First-principles data

a fit to the RPA's screening (on r2SCAN's bands) gives thallium indium selenide (space group R-3m) a range-separation parameter μ of 1.20 Å⁻¹.
HSE06 hybrid DFT gives B2 C2 Ca1 (space group Pbam) a V/N of 10.9 A^3/atom.
r2SCAN meta-GGA gives the (11-22) surface of Hf1 Zr2 (space group P6/mmm) a vacuum work function of 3.71 eV.
r2SCAN meta-GGA gives Ga4 K1 Ni1 Zn1 (space group P4/mmm) a mass density of 5.28 g/cc, a decomposition energy ΔEd (compound minus competing phases) of 216 meV per atom, a crystal binding energy relative to isolated atoms of 2.68 eV per atom and a D(EF) of 0.45 per eV per atom.
r2SCAN+rVV10 gives Ca1 Cu2 S2 (space group P-3m1) a formation enthalpy of -1.11 eV per atom.
r2SCAN meta-GGA gives interstitial He (He_i) in N9 Y2 Zr6 (space group P-31m) an interstitial helium binding energy of -0.49 eV, a relaxation volume Ω_rel of an interstitial helium atom of 1.4 Å3 and a change in the cell's net magnetic moment due to a single helium interstitial of 0.00 Bohr magnetons.
HSE06 hybrid DFT gives Fe1 Mg1 O2 (space group I41/amd) a formation enthalpy of -2.15 eV per atom.
r2SCAN meta-GGA predicts that As2 F6 Hg6 S2 Sn1 (space group P3m1) has a formation enthalpy of -1.26 eV per atom.
PET-MAD, on structures that it relaxed and DFT didn't predicts that the (011) surface of Au1 B1 Ge29 Ni26 Pt5 Si2 (space group Pm) (remark: on the Ge7B side of (011), with the saddle 0.05 eV below the gas) has a MLIP activation barrier Ea for H2O dissociation from the gas phase at MLIP-optimized geometries of 0.00 eV.
HSE06 hybrid DFT predicts that Ba12 Mo2 O36 Zr9 (space group R-3m) has a calculated E_gap of 3.72 eV.
r2SCAN meta-GGA predicts that the (100) surface of Ir1 Mg1 O8 Sb1 Sn1 Zn1 (space group P21) has an ionization potential of 5.36 eV.
DFT (PBEsol) gives PbAl4O7 (space group C2/c) (compare: mixture) a V_PBEsol of 13.28 A^3/atom and a formation energy calculated with the PBEsol functional of -2.705 eV per atom.
r2SCAN meta-GGA gives Mn4 Sn4 W1 (space group C2/m) a shear modulus of elasticity of 34 GPa and a Young modulus of 88 GPa.
r2SCAN meta-GGA predicts that Pd5 Sn1 (space group Cmmm) has a shear modulus of elasticity of 49 GPa and a Young modulus of 134 GPa.
HSEsol gives Ba3 O4 Pt1 (space group Pmm2) a total magnetic moment per atom of 0.00 μB per atom.
r2SCAN meta-GGA gives C1 Cd1 Ta2 (space group P-3m1) a V/N of 15.5 A^3/atom.